Simulation summary

Task: estimate the r2SCAN+rVV10 result for C30H22Co2N4O10 (P-1).
Answer: stiffness coefficient c24 -2.9 GPa, stiffness coefficient c25 7.3 GPa, stiffness coefficient c26 -9.2 GPa, stiffness coefficient c34 -10.9 GPa, stiffness coefficient c35 27.5 GPa and stiffness coefficient c36 -26.5 GPa

Task: estimate the r2SCAN+U+rVV10 result for AgMn2Cl8 (P-1).
Answer: ΔE to next VB (same spin) 0.09 eV

Task: estimate the GW (G₀W₀@r2SCAN) result for TiVO3 (R-3).
Answer: calculated smallest direct gap 1.12 eV, calculated band-gap energy (incl. SOC) 0.90 eV, quasiparticle weight at the valence band maximum 0.59 and quasi-particle pole strength at the conduction band bottom 0.63

Q: What does r2SCAN+U+rVV10 give for LiMn5Br12 (C2/m)?
A: The plasma frequency is 0.64 eV, the root-mean-square Fermi velocity is 1.04 ×10⁵ m/s, the product of electrical resistivity ρ and carrier mean free path λ is 137 ×10⁻¹⁶ Ω m², the smallest intraband plasma frequency is 0.26 eV, the maximum plasma frequency is 0.89 eV and the best-axis ρλ is 77.5 ×10⁻¹⁶ Ω m².